Simulation summary

Ta4FeCo3Ge4 (tantalum iron cobalt germanide) (No. 215) was studied in DFT (r2SCAN), where its computed E_gap equals 0.00 eV.